AgAlSiTe3Se (P1) by r²SCAN → ρ 5.005 g/cc, nearest-neighbor distance averaged over all atoms 2.479 Å, cell length a 6.055 Å, cell parameter along the b axis 6.141 Å, unit-cell edge length c 6.977 Å, average distance between Te and its 3 nearest neighbours 2.656 Å
MoGe2 (Fddd) by r²SCAN → ρ 8.723 g/cc, nearest-neighbor distance averaged over all atoms 2.573 Å, cell length a 4.785 Å, cell parameter along the b axis 8.685 Å, unit-cell edge length c 8.839 Å, average Mo-site bond length (10 nearest neighbors) 2.753 Å; vs observed: MoGe2 (β, MoSi2 type, I4/mmm): density = 8.91 g/cm³ (X-ray)
cubic distrontium silicide (Fm-3m), (001) in-plane biaxial strain of +1.6% by r²SCAN → ρ 2.959 g/cc, nearest-neighbor distance averaged over all atoms 3.334 Å, shortest Sr–neighbor distance in the first coordination shell 3.334 Å, longest center-to-vertex distance in the Sr coordination polyhedron 3.334 Å, lattice strain perpendicular to the (001) planes -0.481 %
BaSrPd2Si2Ge4 (Amm2) by r²SCAN → ρ 6.357 g/cc, nearest-neighbor distance averaged over all atoms 2.669 Å, cell length a 6.362 Å, cell parameter along the b axis 6.370 Å, unit-cell edge length c 10.11 Å, average distance between Ba and its 18 nearest neighbours 3.453 Å
Ti3PtS3Se5 (P3m1) by r2SCAN+rVV10 → ρ 5.436 g/cc, nearest-neighbor distance averaged over all atoms 2.479 Å, cell length a 3.535 Å, unit-cell edge length c 23.41 Å, average Ti-site bond length (6 nearest neighbors) 2.515 Å
Be3Zn3Te4Se2 (P1) by r²SCAN → ρ 5.224 g/cc, nearest-neighbor distance averaged over all atoms 2.387 Å, cell length a 7.018 Å, cell parameter along the b axis 7.021 Å, unit-cell edge length c 7.036 Å, average distance between Te and its 4 nearest neighbours 2.545 Å
CdSiP2 (Pna21) by HSE → ρ 3.942 g/cc, nearest-neighbor distance averaged over all atoms 2.322 Å, cell length a 6.639 Å, cell parameter along the b axis 7.983 Å, unit-cell edge length c 6.436 Å, average Cd-site bond length (4 nearest neighbors) 2.569 Å; vs observed: CdSiP2 (chalcopyrite, I-42d): density = 4 g/cm³
Ge2LaNbO6 (R3) by r2SCAN+rVV10 → ρ 5.591 g/cc, nearest-neighbor distance averaged over all atoms 2.002 Å, cell length a 5.899 Å, unit-cell edge length c 13.99 Å, average La-site bond length (6 nearest neighbors) 2.475 Å
NaAg3ZrSe4 (P-43m) by r²SCAN → ρ 4.971 g/cc, nearest-neighbor distance averaged over all atoms 2.639 Å, cell length a 6.314 Å, average Se-site bond length (5 nearest neighbors) 2.702 Å
CsKRbIrH6 (F-43m) by r²SCAN → ρ 4.525 g/cc, nearest-neighbor distance averaged over all atoms 2.070 Å, cell length a 8.746 Å, average distance between Cs and its 12 nearest neighbours 3.134 Å, average distance between K and its 12 nearest neighbours 3.134 Å
HgBiSb (P3m1) by r²SCAN → ρ 9.242 g/cc, nearest-neighbor distance averaged over all atoms 3.083 Å, average distance between Sb and its 6 nearest neighbours 3.111 Å, average distance between Bi and its 6 nearest neighbours 3.163 Å
Ag2ZnPbSe4 (I-4) by r²SCAN → ρ 6.151 g/cc, nearest-neighbor distance averaged over all atoms 2.531 Å, cell length a 6.086 Å, unit-cell edge length c 11.72 Å, average Se-site bond length (4 nearest neighbors) 2.606 Å
Ba2Zn4AlGaGe2 (Amm2) by r²SCAN → ρ 5.918 g/cc, nearest-neighbor distance averaged over all atoms 2.780 Å, cell length a 6.332 Å, cell parameter along the b axis 6.361 Å, unit-cell edge length c 10.84 Å, average Ge-site bond length (5 nearest neighbors) 2.654 Å
V3Au2 (I4/mmm) by r²SCAN → ρ 12.23 g/cc, nearest-neighbor distance averaged over all atoms 2.617 Å, cell length a 3.076 Å, unit-cell edge length c 15.69 Å, average V-site bond length (14 nearest neighbors) 2.807 Å
Cs2AlH5 (P4/mmm) by HSE → ρ 3.117 g/cc, nearest-neighbor distance averaged over all atoms 2.080 Å, cell length a 6.396 Å, unit-cell edge length c 3.879 Å, average first-shell bond length around the H site 1.800 Å
Ca2AlNO2 (Cmc21) by r²SCAN → ρ 2.901 g/cc, nearest-neighbor distance averaged over all atoms 1.986 Å, cell length a 10.39 Å, cell parameter along the b axis 6.147 Å, unit-cell edge length c 5.489 Å, average Ca-site bond length (4 nearest neighbors) 2.293 Å
YRhNi (Imma) by r²SCAN → ρ 8.505 g/cc, nearest-neighbor distance averaged over all atoms 2.684 Å, cell length a 5.001 Å, cell parameter along the b axis 5.377 Å, unit-cell edge length c 7.275 Å, average Y-site bond length (16 nearest neighbors) 3.069 Å
Y2TiNbSi2 (P-4m2) by r²SCAN → ρ 5.013 g/cc, nearest-neighbor distance averaged over all atoms 2.794 Å, cell length a 4.004 Å, unit-cell edge length c 7.742 Å, average Ti-site bond length (8 nearest neighbors) 2.771 Å
RbSbTe2 (R-3m) by r²SCAN → ρ 5.086 g/cc, nearest-neighbor distance averaged over all atoms 3.250 Å, cell length a 4.509 Å, unit-cell edge length c 25.73 Å, average Sb-site bond length (6 nearest neighbors) 3.110 Å
Cu3Au-type PtCu3, (001) in-plane biaxial strain of +1.2% by r²SCAN → ρ 12.73 g/cc, nearest-neighbor distance averaged over all atoms 2.598 Å, shortest Pt–neighbor distance in the first coordination shell 2.598 Å, longest center-to-vertex distance in the Pt coordination polyhedron 2.636 Å, lattice strain perpendicular to the (001) planes -1.725 %
RbKPo (I-4m2) by r²SCAN → ρ 3.529 g/cc, nearest-neighbor distance averaged over all atoms 3.708 Å, average distance between K and its 4 nearest neighbours 3.708 Å, average distance between Rb and its 4 nearest neighbours 3.708 Å
ordered InTe0.5Se0.5 (R3m) by r2SCAN+D3(BJ) → ρ 5.531 g/cc, nearest-neighbor distance averaged over all atoms 2.742 Å, cell length a 4.177 Å, unit-cell edge length c 26.00 Å, average In-site bond length (4 nearest neighbors) 2.758 Å
MgYPd4 (F-43m) by GGA-PBEsol → ρ 8.599 g/cc, nearest-neighbor distance averaged over all atoms 2.784 Å, cell length a 7.467 Å, average Pd-site bond length (6 nearest neighbors) 2.640 Å
Mg2VO4 (C2/m) by GGA-PBEsol → ρ 3.423 g/cc, nearest-neighbor distance averaged over all atoms 1.912 Å, cell length a 10.89 Å, cell parameter along the b axis 3.156 Å, unit-cell edge length c 4.913 Å, β (conventional cell) 109.9 deg; vs observed: Mg2VO4 (spinel, Fd-3m): density = 3.66 g/cm³ (X-ray density)
Rh3CuNi4 (P4/mmm) by r²SCAN → ρ 10.42 g/cc, nearest-neighbor distance averaged over all atoms 2.545 Å, cell length a 2.610 Å, unit-cell edge length c 14.19 Å, average Ni-site bond length (8 nearest neighbors) 2.561 Å
Nb2S5 (C2/m) by r²SCAN → ρ 2.734 g/cc, nearest-neighbor distance averaged over all atoms 2.289 Å, cell length a 9.673 Å, cell parameter along the b axis 8.351 Å, unit-cell edge length c 6.499 Å, β (conventional cell) 126.8 deg
BaCd2Sb2 (Fmmm) by r²SCAN → ρ 6.442 g/cc, nearest-neighbor distance averaged over all atoms 3.104 Å, average distance between Cd and its 8 nearest neighbours 3.086 Å
Fe3Ge (Fm-3m), (110) in-plane biaxial strain of +3% by r²SCAN → ρ 8.142 g/cc, nearest-neighbor distance averaged over all atoms 2.467 Å, shortest Fe–neighbor distance in the first coordination shell 2.466 Å, longest center-to-vertex distance in the Fe coordination polyhedron 2.566 Å, lattice strain perpendicular to the (110) planes -2.974 %
MoRuAg (I4mm) by r²SCAN → ρ 10.66 g/cc, nearest-neighbor distance averaged over all atoms 2.655 Å, cell length a 2.897 Å, unit-cell edge length c 11.31 Å, average Ag-site bond length (10 nearest neighbors) 2.907 Å
ScTiAu2 (Pmma) by GGA-PBEsol → ρ 11.45 g/cc, nearest-neighbor distance averaged over all atoms 2.791 Å, cell length a 6.774 Å, cell parameter along the b axis 3.115 Å, unit-cell edge length c 6.694 Å, average Au-site bond length (12 nearest neighbors) 2.926 Å
CsMg2Hg2As3 (Pmmm) by r²SCAN → ρ 6.114 g/cc, nearest-neighbor distance averaged over all atoms 2.836 Å, cell length a 4.464 Å, cell parameter along the b axis 4.487 Å, unit-cell edge length c 10.95 Å, average Hg-site bond length (8 nearest neighbors) 2.966 Å
Be2PbS3 (P-3m1) by r²SCAN → ρ 5.413 g/cc, nearest-neighbor distance averaged over all atoms 2.440 Å, cell length a 3.495 Å, unit-cell edge length c 9.318 Å, average Be-site bond length (6 nearest neighbors) 2.378 Å